First-principles data

Task: estimate the HSE06 ΔSCF on r2SCAN+rVV10 geometries result for an O atom (bonded to H and C, and to Zn of the surface; accepting an H bond from O, donating an H bond to O) of intact adsorbed acetylacetone (enol) on hydroxylated wurtzite ZnO(0001) (5.6 bridging OH/nm²) (adsorption density 0.92 nm⁻²) (remark: the slab has an unscreened polarization field; the slab's own field lowers the top's lines by roughly 0.2 eV against the substrate's; at best metastable, as a reacted form is lower; a bond of the surface opens).
Answer: core-level O 1s binding energy (from the vacuum level of the adsorbate-free surface, calibrated to one measured line) 535.50 eV and core-level O 1s binding-energy shift (relative to the substrate's own line) 2.39 eV

Task: estimate the DFT-r2SCAN result for an extra Zr atom in amorphous Hf41Si11N48 (relaxed from the largest voids, mean over sites) (remark: a learned potential made the glass).
Answer: Bader charge of Zr (at the easiest hop's saddle) 1.64 e, Bader volume of Zr (at the easiest hop's saddle) 14.8 Å³, magnetic moment of Zr (at the easiest hop's saddle) 0 μB and distance from Zr to its nearest atom (at the easiest hop's saddle) 2.12 Å

Task: estimate the rev-vdW-DF2 result for dissociation of adsorbed O2 into 2 adsorbed O on Ir(111) precovered with 1.9 hexafluoroacetylacetonate per nm² (1.61 nm² cell, hfac: hexafluoroacetylacetonate).
Answer: O-O distance in the transition state (breaking bond) 1.62 Å, magnitude of the transition state's imaginary frequency (rigid slab) 389 cm-1, net Bader charge on the adsorbate in the transition state -0.85 e and zero-point correction to the forward barrier -0.03 eV

Task: estimate the optB88-vdW//rev-vdW-DF2 result for the reaction Ru(C2H5)Cp(CO)2* + O* → Ru(cyclo[CCHCHCHCH])(C2H5)(CO)2* + OH* on Ru(10-15) precovered with 5.9 O per nm² (simulation cell of 1.69 nm² in the surface plane) (remark: the same calculation in rev-vdW-DF2 missed its lab check on clean surfaces' barriers; the barrier may be far too high, as the path may not begin at the reactant's lowest pose; the layer rearranges into a higher form than its reference, and a lower one may exist; the search may have missed a lower arrangement of the layer; the clean surface's cell may differ in width).
Answer: energy of the transition state less that on the clean surface, both relative to the gas 2.15 eV